the gas-phase dissociative ionization e⁻ + Ir(EtCp)(CO)2 → Ir(EtCp)(CO)⁺ + CO + 2 e⁻ | ωB97M-V//ωB97X-D3(BJ) (remark: not checked against measurements; far from the other functionals) | reaction threshold energy from thermochemistry at 0 K: 9.46 eV
InGaZnO4 [P2/m], S on O's site, with its cations ordered, on the O site with 1 Ga + 3 In neighbours at a mean 2.15 Å, net spin 1 μB at charge +1 and 0 μB at charge 0, in a metastable form at charge +1 | HISS (remark: one charge is never the lowest (negative U); such barriers missed their lab check, and real ones can be far lower) | electron capture barrier Eb (classical, CCD, initial charge state q = +1): 0.61 eV | Marcus activation energy for electron capture by the defect in charge state +1: 1.14 eV | classical hole-capture energy barrier from the crossing of the configuration-coordinate curves, initial charge 0: 0.00 eV | hole capture barrier from Marcus theory (initial charge state 0): 0.00 eV
an isolated pair of neutral N and Os atoms, lowest electronic state found, relative to the separate atoms | scalar-relativistic Hartree-Fock (remark: not checked against measurements; lacks spin-orbit coupling, which matters here) | interaction potential at an internuclear distance of 0.8 Å: 136.6 eV | interaction potential at an internuclear distance of 0.9 Å: 76.32 eV | interaction potential at an internuclear distance of 1 Å: 42.37 eV | interaction potential at an internuclear distance of 1.1 Å: 22.91 eV | interaction potential at an internuclear distance of 1.2 Å: 11.74 eV | interaction potential at an internuclear distance of 1.3 Å: 5.513 eV
non-crystalline In–Ga–Zn oxide with [In]:[Ga]:[Zn] = 4:2:3, Zn atom (bonded to 4 O at 1.89 to 2.09 Å), sample 6, generated by quenching, no defect introduced | DFT (r2SCAN) (remark: such values missed their lab check; a learned potential made the glass) | electric quadrupole interaction constant C_Q(⁶⁷Zn): 19.6 MHz | electric-field-gradient (EFG) asymmetry η: 0.54
the reaction O3* → O2* + O* on Ni(111) | harmonic transition-state theory on optB88-vdW//rev-vdW-DF2 (remark: the same calculation in rev-vdW-DF2 missed its lab check on barriers; it probably has a faster way to split; no saddle, as the path falls straight to the products) | log10 of the reverse reaction rate per site in s⁻¹ at unit coverages and 300 °C: -12.8 | log10 of the probability of reaction per surface impingement from the gas at 300 °C: 0.0
Si-centred dangling bond with mixed Si₂Ge back-bonding in HfO2/SiO2/Si0.75Ge0.25(001) strained to Si, distance into Si0.75Ge0.25 from interface 1: 0.5 Å (upper (001) face of Si0.75Ge0.25, SiO2 overlayer) | HISS (remark: one site in one model; the same calculation in HSE06 failed its lab check on Si and SiC) | U_eff = E(q+1) + E(q−1) − 2E(q) at q = 0: 0.94 eV
intermediate of the gas-phase ligand exchange Ir(MeCp)(cod) + AlH3 → IrH(cod) + AlH2(MeCp), singlet, with both the old and the new bonds; cod: 1,5-cyclooctadiene | ωB97X-D3(BJ) | aluminum–carbon distance for the bond that the reaction forms: 1.98 Å | Al-C MBO (bond formed on reaction): 1.18
substitutional H at the Ni site 0.2 Å below the Al/Ni-terminated NiAl(110) surface, H sits at the side of the vacancy, whose formation is included | BEEF-vdW on rescaled rev-vdW-DF2 geometries (remark: the same calculation in rev-vdW-DF2 missed its lab check on pure metals) | substitution energy (H taken from gaseous ½ H2, Ni returned to ferromagnetic solid Ni): 0.93 eV | solute segregation energy (zero at the corresponding site 4.2 Å deep, negative where this site is more stable): -0.80 eV
HBr adsorbate on an unpassivated Si0.5Ge0.5(100) substrate, p(2×2) buckled-dimer reconstruction, adsorbed as the whole molecule, 0.82 per square nanometre | r2SCAN+rVV10 (remark: one random arrangement of the alloy; at best metastable, as a reacted form is lower in r2SCAN+rVV10) | shortest bond from adsorbate H to surface Ge: 2.14 Å | largest change in d(Br–H) from the free to the adsorbed molecule: 0.081 Å
amorphous HfO2 with 6.7 OH per 100 Å² of surface, reaction [C6H5S]* + Hf(NMe2)4 → NMe2* + [C6H5S]Hf(NMe2)3 (Hf(NMe2)4 = tetrakis(dimethylamido)hafnium) at a full inhibitor layer of benzenethiol (bound by PhSH + OH* → C6H5S* + H2O; 4.2 per nm²), less one molecule per cell,, 1.19 nm² supercell | r2SCAN+rVV10 (remark: not checked against measurements; one patch of a glass that a learned potential made) | ΔEr for forming the adsorbed products from the non-interacting reactants: -0.77 eV
Al-doped rocksalt Ga0.75Sc0.25N with 33.3% of the cation sites substituted, relaxed lattice parameters and positions (zero stress), one Ga20Al16Sc12N48 SQS, no configurational averaging | HSE06 on r2SCAN+rVV10 geometries (remark: the same calculation in r2SCAN+rVV10 missed its lab check) | energy relative to the wurtzite-type (B4) structure: 385.9 meV per formula unit
Ia-3 phase of In2O3 with titanium incorporated at 3.12% of its indium sites (9.5×10²⁰ dopants per cm³), neutral dopants periodically arranged on sites of symmetry 2 with 6-fold oxygen coordination, undoped lattice constants from r2SCAN, SOC omitted | TASK on r2SCAN geometries (remark: not checked against measurements; another form is close in energy, and other methods may prefer it) | penetration of the Fermi level into the conduction band of the impurity-free host with as many electrons in a uniform positive background: 1.119 eV
H-terminated Si(100)-(2×1) (one H per dimer atom), band of the skeletal bend at Si bonded to C, two O and Si (mixed with the skeletal bend at CH2 bonded to two C; the lower in wavenumber of 2 such; one mode per cell) at the reacting site after the step Si-H* + Si(nPr)(OMe)3 → Si-Si(nPr)(OMe)2* + MeOH, cell area 1.2 nm² | r2SCAN+rVV10 (remark: the product may have lower forms; less sure, as it couples to atoms that were held) | ν̃_harm: 307 cm⁻¹ | harmonic wavenumber after deuteration (H → D): 279 cm⁻¹
cubic intermetallic RuAl [Pm-3m], tin diffusing by the vacancy mechanism, Ru-site species + V_Ru pair, chemical-potential range cut off by elemental precipitation or spontaneous vacancies, stability against other compounds not imposed | optB86b-vdW on r2SCAN geometries (remark: the same calculation in r2SCAN missed its lab check; may not be converged with the cell's size; an upper bound; diffusion in real samples may be far faster) | diffusion activation energy at the equilibrium vacancy concentration under Ru-rich conditions: 3.84 eV | diffusion activation energy at the equilibrium vacancy concentration under Al-rich conditions: 2.58 eV
NbN [P-6m2], Mo migration by the vacancy mechanism, on Nb's site, paired with a vacancy of Nb | DFT (r2SCAN) (remark: not checked against measurements; activation energies built on it missed their lab check) | migration barrier Em (∥ [001]): 3.26 eV | upper bound on the migration barrier for three-dimensional diffusion: 3.54 eV | E_saddle,max (solute hops) − E_min (solute–vacancy pair): 1.87 eV
amorphous SiO2 with 4.1 OH per 100 Å² of surface, reaction Ru(chd)(CO)3 → Ru(chd)(CO)2* + CO (Ru(chd)(CO)3 = tricarbonyl(1,3-cyclohexadiene)ruthenium) at a full inhibitor layer of butylphosphonic acid (bound by BuPO3H2 + OH* → PC4H10O3* + H2O; 3.4 per nm²), less one molecule per cell,, in-plane cell area 1.45 nm², pressure of the gas 10 Pa | transition-state theory on rev-vdW-DF2//r2SCAN+rVV10 (remark: not checked against measurements; from a constrained structure, not a true saddle; one patch of a glass that a learned potential made; the slab has a lower form; with estimated vibrations) | log10 of the rate constant from the adsorbed state in s⁻¹ at 250 °C: -8.0
pristine Ru(0001), reaction Ti(NMe2)4 → C8H23N4Ti* + H* (by C-H scission; Ti(NMe2)4 = tetrakis(dimethylamido)titanium) at a full inhibitor layer of (dimethylamino)trimethylsilane (bound by SiMe3(NMe2) → SiC5H14N* + ½ H2; 1.9 per nm²), less one molecule per cell,, in-plane cell area 1.57 nm², pressure of the gas 10 Pa | transition-state theory on r2SCAN+rVV10 (remark: not checked against measurements; an unconfirmed saddle; the inhibitors move aside, over an unknown barrier; with estimated vibrations) | log₁₀ of the net reaction rate per surface site (s⁻¹) at 150 °C, side reactions ignored: 4.2 | log₁₀ of the net reaction rate per surface site (s⁻¹) at 250 °C, side reactions ignored: 4.2 | log₁₀ of the net reaction rate per surface site (s⁻¹) at 350 °C, side reactions ignored: 4.1
NH2/NH-terminated amorphous Si3N4 (4.3 NH2/nm², 4.3 NH/nm²), reaction N-H* + Hf(OiPr)4 → N-Hf(OiPr)3* + iPrOH (Hf(OiPr)4 = tetraisopropoxohafnium) at a full inhibitor layer of acetic acid (bound by AcOH + NH2* → C2H3O2* + NH3; 4.3 per nm²), in-plane cell area 1.16 nm², pressure of the gas 10 Pa | transition-state theory on HSE06-D3(BJ)//r2SCAN+rVV10 (remark: not checked against measurements; crowded by its periodic images; its edge-sharing tetrahedra may be unusually reactive; one patch of a glass that a learned potential made; the slab has a lower form; with estimated vibrations) | log₁₀ of the net reaction rate per surface site (s⁻¹) at 150 °C, side reactions ignored: -16.4 | log₁₀ of the net reaction rate per surface site (s⁻¹) at 250 °C, side reactions ignored: -14.6 | log₁₀ of the net reaction rate per surface site (s⁻¹) at 350 °C, side reactions ignored: -13.3
the gas-phase dissociation Ru(EtCp)2 → Ru(EtCp) + EtCp | r2SCAN-D4//ωB97X-D3(BJ) (remark: not checked against measurements) | bond dissociation energy at 0 K: 5.81 eV
gaseous RuH(CO)3, name: tricarbonylhydridoruthenium | binary-encounter-Bethe (BEB) theory on Hartree-Fock orbitals with an ωB97M-V threshold (remark: not checked against measurements; Hartree-Fock's electronic state may differ from DFT's) | electron-impact TICS at 10 eV: 0.0932 Å² | electron-impact TICS at 12 eV: 0.568 Å² | electron-impact TICS at 15 eV: 1.71 Å² | electron-impact TICS at 20 eV: 3.73 Å² | electron-impact TICS at 30 eV: 7.77 Å² | electron-impact TICS at 50 eV: 11.5 Å²
H at an interstitial site in amorphous In-Zn oxide (In:Zn = 2:1 at. ratio), S4 (168-atom structural model) | HISS + transition-state theory with r2SCAN prefactors (remark: a learned potential made the glass; the activation energy is too high, to judge by measurements) | log D (base 10, D in cm²/s) for the +1 charge state at 100 °C: -19.6 | log D (base 10, D in cm²/s) for the +1 charge state at 200 °C: -15.9 | log D (base 10, D in cm²/s) for the +1 charge state at 300 °C: -13.5 | log D (base 10, D in cm²/s) for the +1 charge state at 400 °C: -11.8
a-Al2O3 on (-201)-oriented β-Ga2O3, O atom (bonded to 3 Ga at 1.82 to 1.90 Å; 1.1 Å into the β-Ga2O3 from the interface) in a stack | r2SCAN ΔSCF on HSE06 geometries (remark: atoms' shifts narrowly missed their lab check; one small model of the interface; the glass has partly ordered) | O 1s CLS vs. the average BE in the β-Ga2O3 interior: 0.25 eV
reaction Ti(N(CH3)2)2* → Ti(N(CH3)2)* + N(CH3)2* on Al-terminated Al3Ti(110) | RPBE//rev-vdW-DF2 (remark: this method puts whole depositions too far uphill; the program warned about an electronic state) | reaction energy with each species adsorbed separately: 0.59 eV
Al3O3N glass, reaction Al-N + H2O → Al-OH + H-N of one molecule with one Al-N bond, at a representative 1.82 Å Al–N bond, with the attacked Al coordinated by 2 O and 2 N, and the leaving N by 4 Al at 106°, 115° and 127° to that bond | PBE0-D3(BJ) on r2SCAN+rVV10 geometries (remark: a learned potential made the glass) | calculated Eg(Γ) before the molecule arrives: 5.61 eV | calculated supercell band gap at Γ with the unreacted molecule nearby: 5.09 eV